DFT results

Within PET-OMat-S (machine-learned potential), In3Al2Sb2As3 [Imm2] is found to have an average volume per atom of 29.6 Å³/atom.